DFT results

Crystal; System; Theory; Remark; Result
Ag at the Σ7 (21-30)[0001] symmetric tilt grain boundary in hcp Ru; one solute atom per 0.61 nm²; DFT-PBEsol; the same calculation in r2SCAN missed its lab check; segregation energy at the most stable site, relative to a substitutional site in bulk Ru (negative = favorable segregation) -1.45 eV
amorphous SiO2 with 4.1 OH per nm²; etch step (*O)3SiF + SF4(g) → (*O)2SiF2 + *OSF3 (SF4 breaking the Si-O back bond), at the Si that starts bonded to F at 1.58, O at 1.60, O at 1.61 and O at 1.63 Å, whose 1.60 Å bond breaks, 1.45 nm² cell; transition-state theory on HSE06-D3(BJ)//r²SCAN+rVV10 with a ωB97M-V cluster correction; "r2SCAN+rVV10 missed its lab check on barriers; one patch of a glass that a learned potential made; one site of one small amorphous model; the reference surface relaxed to a lower form; the surface is metastable, as it has a lower form"; "base-10 logarithm of the reaction rate in s⁻¹ per unoccupied site, starting from the gaseous reactant at 1 Torr and 25 °C -8.2; base-10 logarithm of the reaction rate in s⁻¹ per unoccupied site, starting from the gaseous reactant at 1 Torr and 250 °C -4.4; base-10 logarithm of the reaction rate in s⁻¹ per unoccupied site, starting from the gaseous reactant at 1 Torr and 600 °C -2.2; log10 of the forward rate constant (s⁻¹) at 25 °C, starting from the adsorbed reactant -4.9; log10 of the forward rate constant (s⁻¹) at 250 °C, starting from the adsorbed reactant 2.1; log10 of the forward rate constant (s⁻¹) at 600 °C, starting from the adsorbed reactant 5.9"
pristine RuAl(110); intact adsorbed TiI4, coverage 1.00 per nm²; r²SCAN on r²SCAN+rVV10 geometries; "partly dissociated, with a bond stretched by over 18%; at best metastable, as a reacted form is lower"; work function of the adsorbate-covered surface 4.30 eV
amorphous InGaZnO4 with 6.9 OH groups/nm²; "surface In atom (bonded to 5 O, and to Cl of the adsorbate; 1.2 Å below the adsorbate-free surface's top heavy atom) beside reacted TaCl5 (split into Cl4Ta (on In and O) and Cl (on Ga)), coverage 0.86 per nm²"; HSE06 ΔSCF on r²SCAN+rVV10 geometries; "its lab check passed, but had no case like this; one small patch, and a learned potential made the glass; the surface is metastable, as it has a lower form; its calibration, in a metal, may not carry over; other products may be lower"; In 3d5/2 binding energy (referenced to the vacuum level of the adsorbate-free surface, calibrated to one measured line) 449.65 eV
attack of HF(aq) that breaks the Si–N bond of Si(NH2)(OH)2-N(SiH3)2 (a cluster representing silicon nitride); 3 further explicit waters, etchant at 1 mol/L, associative path; ωB97M-V/SMD//B3LYP-D4; this method missed its lab check; "electronic complexation energy (reactant complex minus separated reactants) -63.2 kJ/mol; ΔE‡_el (separated reactants → TS1, Si-F bond formation) -49.2 kJ/mol; relative electronic energy of the first intermediate (adduct, separated reactants = 0) -102.0 kJ/mol; ΔE_elec of the H-transfer transition state TS2 vs. separated reactants -32.2 kJ/mol; ΔEel(separated reactants → adduct IM2) -32.3 kJ/mol; electronic energy of TS3 (2 H transfers) relative to the separated reactants -22.7 kJ/mol"
bare Ge(100), with buckled dimers (p(2×2)); reaction Ge2H6 → GeH2(GeH3)* + H*, 1.28 nm² cell; HSE06-D3(BJ)//r²SCAN+rVV10; not checked against measurements; reaction energy from the separated reactants to the adsorbed products -1.82 eV
amorphous Ga-Zn-O with Ga:Zn = 1:5; "O atom (bonded to 1 Ga and 3 Zn; 3.22 Å from the defect) at an O vacancy holding two H (charge +2; as one H on metal and a hydroxyl; the missing O was bonded to 4 Zn; nearest metals Zn at 2.1 Å, Zn at 2.2 Å, Zn at 2.3 Å, Zn at 2.8 Å and Zn at 3.7 Å)"; DFT-r2SCAN; "such values missed their lab check; a learned potential made the glass"; "¹⁷O C_Q -2.79 MHz; quadrupolar asymmetry 0.65"
SiCl2I2(ads) → SiCl2I(ads) + I(ads) on tetragonal MoSi2(110) (Mo/Si termination); -; optB88-vdW//rev-vdW-DF2; not checked against measurements; ΔrE for separately adsorbed species -0.57 eV